DFT results

formula	symmetry	theory	reflectance (450 nm) [%]	reflectance (550 nm) [%]	reflectance (633 nm) [%]	reflectance (650 nm) [%]
Ni3P2	C2/m, #12	r²SCAN	43	47	51	52
YLaC4	C2/m, #12	r²SCAN	26	77	87	88
RhYGe2	Immm, #71	r²SCAN	46	46	46	46
Ca3In2Sn4	C2/m	r²SCAN	60	55	54	54
Rh3Mg5	I4/mmm, #139	r²SCAN	52	59	65	66
AgRhBa2	P2_1/m, #11	r²SCAN	51	48	49	49
In3IrCa2	P6_3/mmc, #194	r²SCAN	53	53	55	55
ZnNi2Ba	R-3m, #166	r²SCAN	55	50	52	52
Pd2Pt2Cu	R-3m	r²SCAN	61	70	73	73
Sn2Ni6P	P-62m, #189	r²SCAN	52	59	61	61
Hf2In	P63/mmc	r²SCAN	46	50	46	47
YPdAs2	P4/nmm	r²SCAN	44	43	59	61